Simulation summary

| Crystal | Symmetry | System | Functional | Remark | Scandium-45 isotropic hyperfine constant [MHz] | (A$_{∥}$ − a$_{iso}$)/2 for the ⁴⁵Sc nucleus [MHz] |
|---|---|---|---|---|---|---|
| wurtzite GaN | P63mc | Sc on Ga's site next to a vacancy of Ga, charge 0, spin 3/2, about Cs symmetry, nucleus: Sc with 4 N at 1.99 to 2.11 Å, part of the defect, 4.63 Å from the atom with the most spin | r²SCAN on HSE06 geometries | transition-metal guests' couplings missed their lab check | -0.14 | 1.13 |
| wurtzite AlN | P63mc | Sc on Al's site next to a vacancy of N, charge +2, spin 1/2, about Cs symmetry, nucleus: Sc with 3 N at 2.01 to 2.06 Å, part of the defect and with the most spin | PBEsol on HSE06 geometries | transition-metal guests' couplings missed their lab check | 176 | 24.0 |
| monoclinic HfO2 | P21/c | Sc on Hf's site next to Ta on Hf's site, charge -1, spin 1/2, about C1 symmetry, nucleus: Sc with 7 O at 2.06 to 2.34 Å, part of the defect, 3.25 Å from the atom with the most spin | PBEsol on HSE06 geometries | transition-metal guests' couplings missed their lab check | 2.34 | 0.38 |
| cassiterite (SnO$_{2}$) | - | substitutional Sc impurity at the Sn site (ScSn), charge 0, spin 1/2, about Cs symmetry, nucleus: Sc with 6 O at 2.02 to 2.26 Å, part of the defect, 2.26 Å from the atom with the most spin | HSE06 | transition-metal guests' couplings missed their lab check | -10.6 | 0.29 |
| MgO | Fm-3m | Li on Mg's site next to Sc on Mg's site, charge +1, spin 1/2, about Cs symmetry, nucleus: Sc with 6 O at 2.06 to 2.13 Å, part of the defect, 3.6 Å from the atom with the most spin | PBEsol on HSE06 geometries | transition-metal guests' couplings missed their lab check; HSE06, which gave the structure, may spread the hole too far | -1.06 | 0.15 |
| monoclinic ZrO2 | P21/c | Sc on Zr's site next to Ta on Zr's site, charge +1, spin 1/2, about C1 symmetry, nucleus: Sc with 7 O at 2.06 to 2.27 Å, part of the defect, 2.14 Å from the atom with the most spin | PBEsol on HSE06 geometries | transition-metal guests' couplings missed their lab check | -9.15 | 0.26 |